First-principles data

We ran r²SCAN on Be_Ga-P_N in wurtzite GaN (charge -1) and found that its mean Bader charge on 2 Ga atoms at 3.6 Å from the defect centre is 1.61 e and its mean Bader charge on 2 Ga atoms at 3.8 Å from the defect centre is 1.60 e.